When Ti substituting for Al at the Σ7 (321)[-111] symmetric tilt grain boundary in CsCl-type RuAl (substituting for Al 1.5 Å from the boundary plane, one solute atom per 1.00 nm²) is calculated with DFT (r2SCAN) (remark: not checked against measurements), the solute segregation energy, referenced to a substitutional site in bulk RuAl (negative values favour segregation) is 0.10 eV.

When substitutional Cu on the Al site at the RuAl(110)/Ti(0001) coincidence interface (solute coverage 1 atom per 1.26 nm², 10:18 coincidence cell, 5.3° rotation, Ti strained -2.2% and -4.2%) is calculated with DFT (PBEsol) (remark: not checked against measurements; an idealized interface, with no sites tried inside the Ti; a lower structure may exist; a lower, rearranged form isn't counted), the E_seg,min (from a substitutional site in bulk RuAl, negative if bound) is -0.58 eV.

When Mo occupying Ru sites at the coincidence-lattice interface of RuAl(110) against Ta-terminated TaN(0001) (WC structure) (solute on the most compressed Ru site, one per 1.51 nm², 6:10 cell match, 24.7° rotation, TaN strain 1.6% and -0.5%) is calculated with DFT (r2SCAN) (remark: not checked against measurements; an idealized interface, with no sites tried inside the TaN), the solute segregation energy, referenced to a substitutional site in bulk RuAl (negative values favour segregation) is 0.33 eV.